Calculations on a Ga atom (bonded to 4 O at 1.82 to 1.88 Å) in non-crystalline InGaZnO₄ (defect-free quenched configuration #3) with DFT (r2SCAN) (remark: such values missed their lab check; a learned potential made the glass; the sign means little, as η is near 1) yield a C_Q(⁷¹Ga) of 10.0 MHz and a ηQ of 0.98.
Calculations on a Ga atom (bonded to 5 O at 1.86 to 2.28 Å) in non-crystalline In–Ga–Zn oxide with [In]:[Ga]:[Zn] = 1:4:1 (defect-free quenched configuration #1) with DFT (r2SCAN) (remark: such values missed their lab check; a learned potential made the glass) yield a C_Q(⁷¹Ga) of -9.7 MHz and a ηQ of 0.16.
Calculations on a Ga atom (bonded to 4 O; 3.28 Å from the defect) at interstitial H (charge -1; as H on metal; nearest metals In at 1.7 Å, Ga at 2.5 Å, Ga at 2.6 Å, Ga at 3.3 Å and Ga at 3.3 Å) in non-crystalline In–Ga–Zn oxide with [In]:[Ga]:[Zn] = 2:2:1 with LAK on r2SCAN geometries (remark: such values missed their lab check; a learned potential made the glass; the structure isn't a minimum in HSE06; usually not the lowest form at this charge) yield a C_Q(⁷¹Ga) of 17.8 MHz.
With LAK on r2SCAN geometries, we obtain for a Ga atom (bonded to 5 O at 1.89 to 2.04 Å) (the lower in coupling of 2 such) in non-crystalline Ga₂O₃ (defect-free quenched configuration #3) (remark: such values missed their lab check; a learned potential made the glass) a C_Q(⁷¹Ga) of 17.0 MHz.